First-principles data

According to PBEsol, the point defect Ga_Zn (site 1 of 2) in 4H-zinc monosulfide (1 of 16 replaced) has a substitution energy of 1.61 eV.
According to PBEsol, the point defect O_N (site 1 of 4) in Sc5InN6 in Cmmm, orthorhombic (1 of 12 replaced) (remark: doubtful: it includes the strain energy of another functional's geometry) has a substitution energy of -2.56 eV.